Compound, Symmetry, System, Theory, Remark, Result
bare tungsten(110), -, "reaction HfCl4 → HfCl3* + Cl* at a full inhibitor layer of HCOOH (bound by HCOOH → CHO2* + ½ H2; 7.4 per nm²), less one molecule per cell,, A = 1.48 nm² per cell", rev-vdW-DF2//r2SCAN+rVV10, not checked against measurements, "transition-state energy (relative to the separated reactants) -0.52 eV; activation barrier (from the adsorbed state) 1.04 eV; shift of the transition-state energy by the inhibitor (inhibited less uninhibited surface, each at its best site) 2.10 eV; reaction energy (from the separated reactants to the adsorbed products) -0.58 eV"
*SiClN(CH3)2 → *SiN(CH3)2 + *Cl on Mo3Si(110) (Si-terminated), -, -, r2SCAN+rVV10//rev-vdW-DF2, not checked against measurements, reaction energy (each species adsorbed separately) 0.35 eV
an extra In atom in amorphous SiOCN with 11% H, -, "charge +2, mean over cells' lowest sites", DFT-r2SCAN, this method missed its lab check; the glass is a bond-switching model; charge or spin leaves the guest in some cells, distance from In to its nearest atom 2.40 Å
gaseous NbO(NH2)3, -, name: triamidooxoniobium, PBE0-D3(BJ)//ωB97X-D3(BJ), not checked against measurements; a structure keeps a stray imaginary mode, vertical ionization energy 8.62 eV; adiabatic ionization energy 8.60 eV; adiabatic electron affinity 0.01 eV
non-crystalline InGaZnO4, -, "Ga atom (bonded to 4 O; 3.73 Å from the defect) at an O vacancy holding two H (charge +2; as one H on metal and a hydroxyl; the missing O was bonded to 1 In and 2 Ga; nearest metals Ga at 1.9 Å, Ga at 2.1 Å, In at 2.3 Å, Zn at 2.9 Å and Zn at 3.1 Å)", DFT-r2SCAN, "such values missed their lab check; a learned potential made the glass; includes a lasting rearrangement of the glass; the sign means little, as η is near 1", quadrupole coupling C_Q of ⁷¹Ga -6.8 MHz; field-gradient asymmetry η 0.90
"bare CoSi2(111), ending in a Si-Co-Si trilayer", -, "Cl atom (in Cl3Ta; bonded to Ta, and to Co and Si of the surface) of reacted TaCl5 (split into Cl3Ta (on Co and Si), Cl (on Si) and Cl (on Co and Si)), coverage 0.91 per nm²", r2SCAN ΔSCF on r2SCAN+rVV10 geometries, not checked against measurements; other products may be lower, "core-level Cl 2p3/2 binding-energy shift (relative to Cl bonded to Ta in gaseous TaCl5, the mean over its unlike such atoms, after adding the adsorbate-free surface's work function) -1.31 eV; initial-state part of the Cl 2p3/2 shift (relative to Cl bonded to Ta in gaseous TaCl5, the mean over its unlike such atoms, after adding the adsorbate-free surface's work function) 1.33 eV; final-state (screening) part of the Cl 2p3/2 shift (relative to Cl bonded to Ta in gaseous TaCl5, the mean over its unlike such atoms, after adding the adsorbate-free surface's work function) -2.64 eV"
tetragonal (P42/nmc) ZrO2:Sm with Sm at a cation-site fraction of 12.5% and compensating V_O at an O-site fraction of 3.12%, -, "no applied stress, one SQS realization with cell contents Zr28Sm4O62", DFT (LDA), "the same calculation in r2SCAN+rVV10 missed its lab check; the cell is held, and may deform if free", mean static permittivity (at fixed strain) 36.9; lowest principal static permittivity (at fixed strain) 27.8; middle principal static permittivity (at fixed strain) 38.1; highest principal static permittivity (at fixed strain) 44.9
cubic AlSb, #216, "Mg incorporated on the Al sublattice (MgAl), defects of charge -1 at 1 × 10²⁰ cm⁻³, no scattering by free electrons or holes", PBEsol (partly with r2SCAN force constants) + T-matrix and Boltzmann transport, the same calculation in r2SCAN missed its lab check on dopants that give free carriers; the defect's scattering is probably a little low, reduction of the lattice thermal conductivity at 300 K 35 %; added thermal resistivity at 300 K 13 m K/kW